First-principles data

Task: estimate the r²SCAN result for NbCoRu2 [Amm2].
Answer: modulus of elasticity in shear 95.0 GPa, Young's modulus E 252 GPa, Poisson's ratio 0.33, D_calc 10.6 g/cm3, bulk modulus under hydrostatic loading 240 GPa and universal anisotropy 0.17

Q: What does r2SCAN+rVV10 give for Tl2AgTaS4 [P2_1/c]?
A: The modulus of elasticity in shear is 11.4 GPa, the Young's modulus E is 30.4 GPa, the Poisson's ratio is 0.34, the D_calc is 6.61 g/cm3, the bulk modulus under hydrostatic loading is 30.6 GPa and the universal anisotropy is 0.38.

Q: What does r²SCAN give for Sc5Ir4Cu [P4/mmm]?
A: The modulus of elasticity in shear is 76.1 GPa, the Young's modulus E is 196 GPa, the Poisson's ratio is 0.29, the D_calc is 10.5 g/cm3, the bulk modulus under hydrostatic loading is 154 GPa and the universal anisotropy is 0.04.

Q: What does r2SCAN+rVV10 give for Sn3O4 [P2_1/c]?
A: The modulus of elasticity in shear is 34.6 GPa, the Young's modulus E is 81.5 GPa, the Poisson's ratio is 0.18, the D_calc is 6.17 g/cm3, the bulk modulus under hydrostatic loading is 33.5 GPa and the universal anisotropy is 2.6.

Task: estimate the r²SCAN result for SrMgGaGe2 [I-4m2].
Answer: modulus of elasticity in shear 22.7 GPa, Young's modulus E 59.5 GPa, Poisson's ratio 0.31, D_calc 4.85 g/cm3, bulk modulus under hydrostatic loading 52.9 GPa and universal anisotropy 0.49

Task: estimate the r2SCAN+rVV10 result for Pt5Bi8I3 [C2/m].
Answer: modulus of elasticity in shear 18.0 GPa, Young's modulus E 48.3 GPa, Poisson's ratio 0.34, D_calc 11 g/cm3, bulk modulus under hydrostatic loading 49.4 GPa and universal anisotropy 1.6

Task: estimate the r2SCAN+rVV10 result for CsErS2 [P6_3/mmc].
Answer: modulus of elasticity in shear 29.7 GPa, Young's modulus E 74.3 GPa, Poisson's ratio 0.25, D_calc 5.42 g/cm3, bulk modulus under hydrostatic loading 49.3 GPa and universal anisotropy 0.03

Task: estimate the r²SCAN result for Hf3Ni2Pt2As4 [Pm].
Answer: modulus of elasticity in shear 55.6 GPa, Young's modulus E 146 GPa, Poisson's ratio 0.31, D_calc 11.9 g/cm3, bulk modulus under hydrostatic loading 121 GPa and universal anisotropy 0.45

Task: estimate the r²SCAN result for VGe2 [Fddd].
Answer: modulus of elasticity in shear 64.2 GPa, Young's modulus E 165 GPa, Poisson's ratio 0.29, D_calc 6.91 g/cm3, bulk modulus under hydrostatic loading 129 GPa and universal anisotropy 0.25

Task: estimate the r²SCAN result for Nd3FeGaS7 [P6_3].
Answer: modulus of elasticity in shear 29.0 GPa, Young's modulus E 75.3 GPa, Poisson's ratio 0.30, D_calc 4.92 g/cm3, bulk modulus under hydrostatic loading 62.4 GPa and universal anisotropy 0.26

Task: estimate the r²SCAN result for V4Zn5 [I4/mmm].
Answer: modulus of elasticity in shear 59.2 GPa, Young's modulus E 151 GPa, Poisson's ratio 0.28, D_calc 7.13 g/cm3, bulk modulus under hydrostatic loading 113 GPa and universal anisotropy 0.98

Q: What does r²SCAN give for Hf4CN2 [C2/m]?
A: The modulus of elasticity in shear is 136 GPa, the Young's modulus E is 339 GPa, the Poisson's ratio is 0.24, the D_calc is 13.2 g/cm3, the bulk modulus under hydrostatic loading is 220 GPa and the universal anisotropy is 0.09.